Simulation summary

Task: estimate the HISS result for O vacancy with added N near the amorphous Al2O3/amorphous InGaZnO4 interface (a-InGaZnO4 side of interface 1, d = 0.2 Å) (remark: one site in one model; a metastable level in HSE06; the glass itself may hold the carrier; the same calculation in HSE06 missed its lab check).
Answer: trap energy ET − EV for the 0/-1 transition, with respect to the a-InGaZnO4 valence band 2.90 eV

Q: What does DFT-HSE06 give for O_i point defect near the interface of a-SiO2 on a-InGaZnO4 (amorphous InGaZnO4 layer, 1.1 Å away from interface 2, bonded to 3 indium when the charge is +2, and to 1 gallium and 2 zinc when it is -2) (remark: one site in one model; a metastable level; the glass itself may hold the carrier; the defect moves or rebonds away from this site; this method missed its lab check)?
A: The trap energy ET − EV for the 0/-1 transition, with respect to the a-InGaZnO4 valence band is 2.05 eV, the CTL (0/-1) depth below the a-InGaZnO4 CBM is 0.57 eV, the trap energy ET − EV for the 0/-1 transition, with respect to the a-SiO2 valence band is 3.21 eV and the CTL (0/-1) depth below the a-SiO2 CBM is 4.26 eV.